First-principles data

ErCoGa5 (P4/mmm), neutral Co-site vacancy, vs. pure elements, 28 atoms/cell
functional: r2SCAN meta-GGA
remark: doubtful: it includes the strain energy of another functional's geometry
defect formation enthalpy ΔHf: 1.6 eV

Pt3Ag5 (R-3m), Ag-site Au (site 1 of 3), substituted fraction x = 1/20
functional: DFT (PBEsol)
electronic density of states near the Fermi level (within about 0.4 eV): 0.440 states/eV per atom

Co4Ni5 (I4/mmm), (100) surface, 14.7 Å thick
functional: r²SCAN+rVV10
electronic density of states near the Fermi level (within about 0.2 eV): 0.942 states/eV per atom
spin polarization near the Fermi level: -71.33 %
maximum site-projected spin moment: 2.119 μ_B

Sb2SeTe2 (P2_1/m), neutral Sb-site vacancy (next to 1 Se and 5 Te), supercell of 40 atoms
functional: r²SCAN+D3(BJ)
avg. 1NN radial relaxation around the defect (+ outward, − inward): -0.058 Å
maximum host-atom displacement Δr_max: 0.218 Å

Co3Si (P6_3/mmc), Si-site Ga, substituted fraction x = 1/6
functional: r²SCAN+rVV10
remark: doubtful: the cells may be in different spin or electronic states, so their differences needn't come from the stated change
energy of substitution: -0.9 eV

Ta5MoN6 (P31m), N-site C (next to 5 Ta), substituted fraction x = 1/18
functional: DFT (PBEsol)
electronic density of states near the Fermi level (within about 0.4 eV): 0.231 states/eV per atom

Mg2Cd2S3Se (Amm2)
functional: DFT (PBEsol)
hole effective mass (harmonic mean over directions): 0.444 m0
G_VRH: 16.95 GPa
Hill Young's modulus EH: 46.27 GPa
Voigt-Reuss-Hill Poisson ratio ν_VRH: 0.365
polycrystalline longitudinal sound velocity: 4.571 km s⁻¹
speed of sound (shear waves, polycrystal): 2.110 km s⁻¹

W5Ag (Cmmm), (100) surface, 9.1 Å thick
functional: HISS
calculated electronic band gap: 0.0 eV